Simulation summary

## substitutional Sb at the SiO2/Si(001) interface, Si site, graded interface model, 0.84×10¹⁴ per cm²
r2SCAN results
remark: a nearly equal site gives another shift; includes band bending; an idealized interface; this method failed its lab check
potential step from the dopant (rise of SiO2's bands against Si's): -0.34 eV

## substitutional In at the SiO2/Si(001) interface, Si site, dimer model, 1.69×10¹⁴ per cm²
HSE06 results
remark: a nearly equal site gives another shift; includes band bending; an idealized interface; this method failed its lab check
potential step from the dopant (rise of SiO2's bands against Si's): 0.25 eV

## interfacial Al_Si in the abrupt model of SiO2 on Si(110), 1.59×10¹⁴ per cm²
r2SCAN results
remark: includes band bending; an idealized interface; this method failed its lab check
potential step from the dopant (rise of SiO2's bands against Si's): 0.24 eV

## GeO2/Ge(001) heterojunction with Al replacing an interfacial Ge atom, 0.78×10¹⁴ per cm²
r2SCAN results
remark: a nearly equal site gives another shift; includes band bending; an idealized interface; this method failed its lab check
potential step from the dopant (rise of GeO2's bands against Ge's): 1.05 eV

## interfacial P_Si in the abrupt model of SiO2 on Si(110), 1.59×10¹⁴ per cm²
HSE06 results
remark: a nearly equal site gives another shift; includes band bending; an idealized interface; this method failed its lab check
potential step from the dopant (rise of SiO2's bands against Si's): -0.51 eV

## interfacial Na interstitial in the graded model of SiO2 on Si(001), 0.42×10¹⁴ per cm²
r2SCAN results
remark: includes band bending; an idealized interface; this method failed its lab check
potential step from the dopant (rise of SiO2's bands against Si's): -0.88 eV

## interfacial Ga_Si in the abrupt model of SiO2 on Si(111), 0.49×10¹⁴ per cm²
r2SCAN results
remark: a nearly equal site gives another shift; includes band bending; an idealized interface; this method failed its lab check
potential step from the dopant (rise of SiO2's bands against Si's): 0.05 eV

## SiO2 on Si0.5Ge0.5(001) with F incorporated interstitially at the interface, 1.62×10¹⁴ per cm²
HSE06 results
remark: another sort of site lies lower; includes band bending; a lone dopant may differ; an idealized interface; this method failed its lab check
potential step from the dopant (rise of SiO2's bands against Si0.5Ge0.5's): 0.30 eV